DFT results

cubic Mo in Im$\bar{3}$m, cubic, randomly distributed Ti_Mo substitutional defects, 12.0 per 100 lattice sites / PBEsol / minimum interatomic distance r$_{min}$ for Ti-Ti pairs 2.73 angstrom / d$_{min}$(Ti–Mo) 2.67 angstrom / minimum interatomic distance r$_{min}$ for Mo-Mo pairs 2.65 angstrom